* Cu1 O4 Re1 (Cmcm): HSE06 heat of formation -1.28 eV per atom
* Bi2 Mg16 O19 (Aem2): r2SCAN+U theoretical density 4.81 g/cm3
* claudetite (As2O3) (P21/c), fluorine at the oxygen position: the study of a defect (r2SCAN+rVV10, against HSE06's band edges) defect formation energy E_f (EF at midgap, most favorable chemical potentials) 1.24 eV
* Pt33 Te31 (0001) (R3m), slab: large: the study of adsorption in BEEF-vdW (on RPBE's structures) standard deviation σ_BEEF of the binding energy of adsorbed OH 0.20 eV, standard deviation σ_BEEF of the binding energy of adsorbed OOH 0.38 eV, BEEF-vdW ensemble uncertainty in the adsorption energy difference between OH and OOH 0.20 eV
* Au2 O4 Pb1 (I41/a): r2SCAN heat of formation -0.58 eV per atom
* Sn1 Te27 Zn26 (P3m1): r2SCAN+rVV10 computed bandgap energy 1.61 eV
* Ca1 Gd1 Pt2 (112) (P4/mmm): r2SCAN E_vac − EF 3.19 eV
* Pd2Sc2Se3 (R-3m): HSE06 computed minimum direct band gap 1.33 eV, computed band gap in the presence of spin-orbit coupling 1.04 eV